Computed values

copper(II) sulfide [P42/mmc, tetragonal] | PBEsol | minimum optical phonon frequency ω_min at the Γ point (imaginary modes negative): 124.3 cm⁻¹